- SnPd5Y (No. 123): r²SCAN bulk modulus 135 GPa
- RhFeZr4 (No. 124): r²SCAN bulk modulus 118 GPa
- Au5YLa4 (No. 123): r²SCAN bulk modulus 75 GPa
- Cu2Al6O17B4 (No. 8): r²SCAN bulk modulus 134 GPa